{"formula": "isolated neutral N–P atom pair", "case": "most stable electronic state found, E = 0 for the dissociated atoms", "xc": "scalar-relativistic Hartree-Fock", "remark": "not checked against measurements", "two-body interaction energy at 0.1 Å separation [eV]": 7983.9, "two-body interaction energy at 0.125 Å separation [eV]": 5614.1, "two-body interaction energy at 0.15 Å separation [eV]": 4158.9, "two-body interaction energy at 0.2 Å separation [eV]": 2523.6, "two-body interaction energy at 0.25 Å separation [eV]": 1638.5, "two-body interaction energy at 0.3 Å separation [eV]": 1098.8}
{"formula": "an isolated pair of neutral K and Sn atoms", "case": "lowest electronic state found, relative to the separate atoms", "xc": "scalar-relativistic r2SCAN", "remark": "not checked against measurements", "two-body interaction energy at 0.6 Å separation [eV]": 991.5, "two-body interaction energy at 0.7 Å separation [eV]": 584.2, "two-body interaction energy at 0.8 Å separation [eV]": 359.9, "two-body interaction energy at 0.9 Å separation [eV]": 233.7, "two-body interaction energy at 1 Å separation [eV]": 157.5, "two-body interaction energy at 1.1 Å separation [eV]": 108.3}
{"formula": "isolated neutral Mo–Pt atom pair", "case": "most stable electronic state found, E = 0 for the dissociated atoms", "xc": "scalar-relativistic LDA", "remark": "not checked against measurements; lacks spin-orbit coupling, which matters here", "two-body interaction energy at 1.8 Å separation [eV]": -0.901, "two-body interaction energy at 2 Å separation [eV]": -4.066, "two-body interaction energy at 2.2 Å separation [eV]": -4.749}
{"formula": "isolated neutral Be–C atom pair", "case": "most stable electronic state found, E = 0 for the dissociated atoms", "xc": "scalar-relativistic PBE0", "remark": "not checked against measurements", "two-body interaction energy at 0.6 Å separation [eV]": 47.88, "two-body interaction energy at 0.7 Å separation [eV]": 31.23, "two-body interaction energy at 0.8 Å separation [eV]": 20.33, "two-body interaction energy at 0.9 Å separation [eV]": 12.70, "two-body interaction energy at 1 Å separation [eV]": 7.563, "two-body interaction energy at 1.1 Å separation [eV]": 3.617}